{"formula": "CdI2-type FeBr2", "sg": "P-3m1", "case": "two-dimensional (2D) nanosheet, 5 layers thick", "xc": "r2SCAN+rVV10", "net magnetic moment [μB/atom]": 1.33}
{"formula": "MgGeO3 ilmenite(0001) surface", "case": "thickness t = 18.6 Å", "xc": "DFT-PBE", "electron affinity [eV]": 2.16}